DFT results

r2SCAN+rVV10 run on tetragonal Ba₂Cu₃BiO₆ in P4/mmm, tetragonal finished: V/N = 14.9 Å3/atom
MACE-MPA-0 (machine-learned potential) run on orthorhombic Au₂Ag₃ in Immm, orthorhombic finished: V/N = 18.0 Å3/atom